Computed values

Formula  System  Theory  Remark  Result
amorphous indium gallium zinc oxide with an atomic ratio of In:Ga:Zn = 1:3:6  O atom (bonded to 1 Ga and 3 Zn; 3.81 Å from the defect) at an O vacancy with one H 3.6 Å away (charge -1; as H on metal; the missing O was bonded to 4 Zn; the metals nearest to the vacant site are Zn at 1.6 Å, In at 1.6 Å, Zn at 1.9 Å, Zn at 3.3 Å and Zn at 3.5 Å)  r²SCAN  not checked against measurements; a learned potential made the glass; metals trap two of the electrons, and in HSE06 such forms are almost never as stable as charge +1; without the cell's charged background, about 0.2 eV higher per unit of positive charge; with the core hole its sign may differ  initial-state oxygen 1s core-electron binding energy minus its mean value in the film without defects 0.39 eV; defect-induced initial-state shift in the O 1s binding energy of the same atom 0.00 eV
HCHO/Ru(0001) with 2.5 acac nm⁻² preadsorbed  1.59 nm² cell, acac: acetylacetonate  optB88-vdW//rev-vdW-DF2  the same calculation in rev-vdW-DF2 missed its lab check on clean surfaces  binding energy to the surface (negative if bound) -1.27 eV
bilayer of a-Al$_{2}$O$_{3}$ on top of a-SiO$_{2}$  O atom (bonded to 3 Al at 1.71 to 1.87 Å; 1.8 Å from the defect's centre; 1.5 Å into the amorphous Al2O3 from the interface) at an O vacancy with added 2 H (charge 0; 2.2 Å into the amorphous Al2O3 from the interface) in a stack  HSE  one small model of the interface  net charge on O from ground-state IAO population analysis -0.92 e
polar Pca2₁ phase of Hf$_{0.5}$Zr$_{0.5}$O$_{2}$ with 12.5 cat.% Cr and compensating vacancies on 3.12% of O sites  zero stress, single Hf$_{14}$Zr$_{14}$Cr$_{4}$O$_{62}$ SQS, lowest-energy unconstrained switching path found, 32 f.u. reversed  r2SCAN+rVV10  the saddle is unconfirmed  V/N$_{cation}$ at the transition state 33.16 Å3; calculated E$_{gap}$ (at the transition state) 2.01 eV
Cu(111) clean surface  reaction RuO4 → RuO3* + O* (dissociative adsorption), periodic surface cell, 0.88 nm²  RPBE//r2SCAN+rVV10  r2SCAN+rVV10 missed its lab check on barriers; a higher saddle may lie on the way; a structure isn't fully relaxed; the saddle covers only a later part of the step; the saddle covers only part of the step  reverse activation barrier E$_{a}$(rev) 0.20 eV
supported Nb_4 cluster on bare m-HfO$_{2}$(-111)  lowest-energy isomer identified, without surface reaction  rev-vdW-DF2  the same calculation in r2SCAN+rVV10 missed its lab check  ΔE per atom relative to bulk metal 2.08 eV; fragmentation energy into adsorbed clusters of 2 and 2 atoms 3.07 eV
a-SiO$_{2}$ with 1.4 free OH/nm²  one impact of a neutral 5 eV Cl atom, 0 K slab, normal-incidence trajectory whose line lies 0.34 Å from O 0.6 Å under the top and 1.46 Å from Si 1.2 Å under the top  r2SCAN molecular dynamics  not checked against measurements; one trajectory, not a mean; a learned potential made the glass  z$_{top}$ − z_Cl for the Cl that stays, relaxed, with z$_{top}$ the host's highest atom -0.4 Å; number of ruptured slab bonds left unhealed between the remaining atoms after relaxation 1; number of new bonds in the slab between the atoms that remain, after relaxing 0.00
O_i near the Al$_{2}$SiO$_{5}$/GaN(0001) interface  0.4 Å into the amorphous Al2SiO5 from interface 2, the N face, (000-1), of GaN against Al2SiO5, bonded to 1 H + 1 N at charge 0, bonded to 2 Al at charge -2  HSE  one site in one model  spin-only total magnetic moment of the supercell, charge state -2 0.00 μ_B; shortest bond length of the O atom, to Al, charge state -2 1.681 Å; IAO charge on the oxygen atom (q = -2) -0.96 e